Calculated properties

With r2SCAN, we obtain for Zr3VSe6 (R-3) a plasma energy of 2.75 eV, a root-mean-square Fermi velocity of 4.10 ×10⁵ m/s, a ρλ of 26.9 ×10⁻¹⁶ Ω m², a minimum plasma energy ħω_p of 0.68 eV, a ħω_p (max) of 3.33 eV and a figure of merit ρλ along the optimal transport axis of 18.3 ×10⁻¹⁶ Ω m².
With r2SCAN+rVV10, we obtain for Co1 Fe1 Rb2 Se4 (#70) a plasma energy of 1.16 eV, a root-mean-square Fermi velocity of 1.69 ×10⁵ m/s, a ρλ of 68.1 ×10⁻¹⁶ Ω m², a minimum plasma energy ħω_p of 0.64 eV, a ħω_p (max) of 1.75 eV and a figure of merit ρλ along the optimal transport axis of 33.2 ×10⁻¹⁶ Ω m².
Calculations on MnRh3H4 (Pm-3m) with r2SCAN yield a plasma energy of 4.43 eV, a root-mean-square Fermi velocity of 4.95 ×10⁵ m/s, a ρλ of 13.9 ×10⁻¹⁶ Ω m² and a spin polarization P of the electric current of 20 %.
With r2SCAN, we obtain for Au1 Ga1 Mg4 (#123) a plasma energy of 5.83 eV, a root-mean-square Fermi velocity of 7.84 ×10⁵ m/s, a ρλ of 12.2 ×10⁻¹⁶ Ω m², a minimum plasma energy ħω_p of 5.22 eV, a ħω_p (max) of 6.12 eV and a figure of merit ρλ along the optimal transport axis of 11.2 ×10⁻¹⁶ Ω m².
With r2SCAN, we obtain for Cu4 P2 Sc1 (#166) a plasma energy of 4.07 eV, a root-mean-square Fermi velocity of 6.86 ×10⁵ m/s, a ρλ of 21.1 ×10⁻¹⁶ Ω m², a minimum plasma energy ħω_p of 3.76 eV, a ħω_p (max) of 4.62 eV and a figure of merit ρλ along the optimal transport axis of 16.8 ×10⁻¹⁶ Ω m².
Calculations on Y6Bi3SbTe2 (C2/m) with r2SCAN+rVV10 yield a plasma energy of 3.75 eV, a root-mean-square Fermi velocity of 7.32 ×10⁵ m/s, a ρλ of 26.1 ×10⁻¹⁶ Ω m², a minimum plasma energy ħω_p of 3.68 eV, a ħω_p (max) of 3.82 eV and a figure of merit ρλ along the optimal transport axis of 25.2 ×10⁻¹⁶ Ω m².
Calculations on V4CoIr3 (I4/mmm) with r2SCAN yield a plasma energy of 3.73 eV, a root-mean-square Fermi velocity of 2.98 ×10⁵ m/s, a ρλ of 11.3 ×10⁻¹⁶ Ω m², a minimum plasma energy ħω_p of 3.09 eV, a ħω_p (max) of 4.02 eV and a figure of merit ρλ along the optimal transport axis of 9.55 ×10⁻¹⁶ Ω m².
Calculations on Mg2ZrRh4Ge (P4/mmm) with r2SCAN yield a plasma energy of 3.43 eV, a root-mean-square Fermi velocity of 5.35 ×10⁵ m/s, a ρλ of 25.0 ×10⁻¹⁶ Ω m², a minimum plasma energy ħω_p of 3.32 eV, a ħω_p (max) of 3.64 eV and a figure of merit ρλ along the optimal transport axis of 19.8 ×10⁻¹⁶ Ω m².
Calculations on Au1 Pt6 Sn1 (#123) with r2SCAN yield a plasma energy of 4.97 eV, a root-mean-square Fermi velocity of 3.76 ×10⁵ m/s, a ρλ of 8.36 ×10⁻¹⁶ Ω m², a minimum plasma energy ħω_p of 4.50 eV, a ħω_p (max) of 5.18 eV and a figure of merit ρλ along the optimal transport axis of 7.95 ×10⁻¹⁶ Ω m².
Calculations on Mg2 Ni1 Ru1 Sb2 (#72) with r2SCAN yield a plasma energy of 2.81 eV, a root-mean-square Fermi velocity of 3.50 ×10⁵ m/s, a ρλ of 23.7 ×10⁻¹⁶ Ω m², a minimum plasma energy ħω_p of 2.56 eV, a ħω_p (max) of 2.94 eV and a figure of merit ρλ along the optimal transport axis of 22.6 ×10⁻¹⁶ Ω m².
Calculations on Au1 O4 Te1 (#65) with r2SCAN+rVV10 yield a plasma energy of 2.56 eV, a root-mean-square Fermi velocity of 3.13 ×10⁵ m/s, a ρλ of 25.3 ×10⁻¹⁶ Ω m², a minimum plasma energy ħω_p of 1.56 eV, a ħω_p (max) of 3.42 eV and a figure of merit ρλ along the optimal transport axis of 14.7 ×10⁻¹⁶ Ω m².
With r2SCAN, we obtain for Ni2 Pt1 Zn2 (#12) a plasma energy of 4.76 eV, a root-mean-square Fermi velocity of 4.08 ×10⁵ m/s, a ρλ of 10.1 ×10⁻¹⁶ Ω m², a minimum plasma energy ħω_p of 4.55 eV, a ħω_p (max) of 5.15 eV and a figure of merit ρλ along the optimal transport axis of 9.39 ×10⁻¹⁶ Ω m².